Simulation summary

rhombohedral silver copper selenide (Ag<sub>3</sub>CuSe<sub>2</sub>) (R32, rhombohedral) (-1.5% biaxial strain in the (11-20) plane, other dimensions held) was studied in BEEF-vdW, where its average DOS within approximately ±0.2 eV of the Fermi level equals 0.061 states/eV per atom, its total energy per atom referenced to zero strain equals 3.937 meV per atom and its average in-plane normal stress (+ tensile, − compressive) equals -1.874 GPa.
Within r2SCAN, Hf3Co4Ga (P4/mmm) is found to have an average DOS within approximately ±0.2 eV of the Fermi level of 0.325 states/eV per atom, a spin polarization near the Fermi level of 70.30 % and a maximum site-projected spin moment of 1.178 μB.
Within rSCAN, hexagonal manganese chromium boride (Mn<sub>2</sub>CrB<sub>6</sub>) (P6/mmm, hexagonal) is found to have an average DOS within approximately ±0.2 eV of the Fermi level of 0.353 states/eV per atom, a spin polarization near the Fermi level of 48.35 % and a maximum site-projected spin moment of 2.688 μB.
Within PBEsol, orthorhombic Y<sub>2</sub>Cu<sub>2</sub>Al intermetallic (Cmmm, orthorhombic) is found to have an average DOS within approximately ±0.2 eV of the Fermi level of 0.744 states/eV per atom.
Ni6Ga2Cd (C2/m) was studied in PBEsol, where its average DOS within approximately ±0.2 eV of the Fermi level equals 0.898 states/eV per atom.
Within MVS, Zn2SiAs3 (Cm) is found to have an average DOS within approximately ±0.2 eV of the Fermi level of 0.172 states/eV per atom.
orthorhombic iridium cobalt nickel silicide (IrCo<sub>2</sub>NiSi<sub>4</sub>) (Pmmm, orthorhombic) was studied in LDA, where its average DOS within approximately ±0.2 eV of the Fermi level equals 0.535 states/eV per atom.
Within HSE06, Pd3Ag2Bi (Cmmm) is found to have an average DOS within approximately ±0.2 eV of the Fermi level of 0.316 states/eV per atom.
Within HISS, orthorhombic tantalum titanium molybdenum silicide (Ta<sub>2</sub>TiMoSi<sub>4</sub>) (Pmm2, orthorhombic) (+0.5% uniaxial strain along [010]) is found to have an average DOS within approximately ±0.2 eV of the Fermi level of 0.301 states/eV per atom, a total energy per atom referenced to zero strain of 0.553 meV per atom and a uniaxial normal stress (compression negative) of 1.383 GPa.
orthorhombic hafnium tungsten zirconium silicide (HfWZr<sub>2</sub>Si<sub>4</sub>) (Pmm2, orthorhombic) (on the lattice of HfWTi2Si4) was studied in r2SCAN, where its average DOS within approximately ±0.2 eV of the Fermi level equals 0.470 states/eV per atom.
orthorhombic Cu<sub>2</sub>GeSTe<sub>2</sub> (Imm2, orthorhombic) was studied in PBEsol, where its average DOS within approximately ±0.2 eV of the Fermi level equals 0.262 states/eV per atom.
Within LAK, hexagonal platinum palladium germanide (PtPd<sub>3</sub>Ge<sub>2</sub>) (P-6m2, hexagonal) is found to have an average DOS within approximately ±0.2 eV of the Fermi level of 0.413 states/eV per atom.
orthorhombic gold gallium germanide (Au<sub>2</sub>GaGe<sub>2</sub>) (Cmc2<sub>1</sub>, orthorhombic) (on the lattice of Au2GaSn2) was studied in PBEsol, where its average DOS within approximately ±0.2 eV of the Fermi level equals 0.299 states/eV per atom, its arithmetic mean of the Voigt and Reuss shear moduli equals 18.78 GPa, its polycrystalline Young's modulus (Hill) equals 46.92 GPa, its Poisson's ratio (Voigt–Reuss–Hill average) equals 0.249, its isotropic aggregate V<sub>P</sub> equals 2.565 km/s and its transverse elastic wave velocity in the polycrystal equals 1.483 km/s.
Within PBEsol, monoclinic titanium selenide (Ti<sub>3</sub>Se<sub>4</sub>) (C2/m, monoclinic) (+1.5% uniaxial strain along [001]) is found to have an average DOS within approximately ±0.2 eV of the Fermi level of 0.805 states/eV per atom, a maximum site-projected spin moment of 0.000 μB, a total energy per atom referenced to zero strain of 0.837 meV per atom and a uniaxial normal stress (compression negative) of 1.163 GPa.
Within PBEsol, tetragonal Sc<sub>5</sub>PSe<sub>4</sub> (I4/m, tetragonal) (at 4 GPa) is found to have an average DOS within approximately ±0.2 eV of the Fermi level of 0.485 states/eV per atom.
Within optPBE-vdW, trigonal Zr<sub>2</sub>RhCu<sub>3</sub>Al<sub>2</sub> intermetallic (P3m1, trigonal) is found to have an average DOS within approximately ±0.2 eV of the Fermi level of 0.614 states/eV per atom.
Nb2Co3Cu (R-3m) (+1% biaxial strain in the (10-10) plane) was studied in HSE06, where its average DOS within approximately ±0.2 eV of the Fermi level equals 0.570 states/eV per atom, its total energy per atom referenced to zero strain equals 3.421 meV per atom and its average in-plane normal stress (+ tensile, − compressive) equals 4.325 GPa.
Within LDA, hexagonal LaYNi<sub>4</sub>Ga<sub>2</sub> intermetallic (P-6m2, hexagonal) is found to have an average DOS within approximately ±0.2 eV of the Fermi level of 0.606 states/eV per atom.
Within optPBE-vdW, AgCu4CoSn2 (Pmm2) (+1% biaxial strain in the (010) plane) (remark: doubtful) is found to have an average DOS within approximately ±0.2 eV of the Fermi level of 0.589 states/eV per atom, a spin polarization near the Fermi level of -36.16 %, a maximum site-projected spin moment of 0.844 μB and a total energy per atom referenced to zero strain of 1.362 meV per atom.
orthorhombic RuCoNiCu<sub>2</sub>Al<sub>5</sub> (Amm2, orthorhombic) (-1.2% uniaxial strain along [001]) was studied in HSE06, where its average DOS within approximately ±0.2 eV of the Fermi level equals 0.195 states/eV per atom, its spin polarization near the Fermi level equals 11.01 % and its maximum site-projected spin moment equals 1.363 μB.
Within BEEF-vdW, orthorhombic ytterbium cobalt nickel silicide (Yb<sub>2</sub>Co<sub>3</sub>NiSi<sub>4</sub>) (C222, orthorhombic) is found to have an average DOS within approximately ±0.2 eV of the Fermi level of 0.516 states/eV per atom.
Within PBEsol, tetragonal Cu<sub>8</sub>Al intermetallic (I4/mmm, tetragonal) is found to have an average DOS within approximately ±0.2 eV of the Fermi level of 0.328 states/eV per atom, an arithmetic mean of the Voigt and Reuss shear moduli of 56.40 GPa, a polycrystalline Young's modulus (Hill) of 151.5 GPa, an elastic modulus C<sub>11</sub> of 264.7 GPa, an elastic modulus C<sub>12</sub> of 78.89 GPa and an elastic modulus C<sub>13</sub> of 141.0 GPa.
Within LDA, hexagonal ordered PBr<sub>1.5</sub>I<sub>1.5</sub> (P-6, hexagonal) (at 3 GPa) is found to have an average DOS within approximately ±0.2 eV of the Fermi level of 0.619 states/eV per atom.
tetragonal CaScAl<sub>6</sub> intermetallic (P4/mmm, tetragonal) was studied in r2SCAN, where its average DOS within approximately ±0.2 eV of the Fermi level equals 0.322 states/eV per atom.